First-principles data

Calculations on gaseous BH2(CO) (name: carbonyldihydridoboron) with ωB97X-D3(BJ) yield a boron–hydrogen distance (centre to ligand) of 1.190 Å, a d(B–C) of 1.476 Å, a θ(C–B–H) of 117 deg and a H–B–H angle of 126 deg.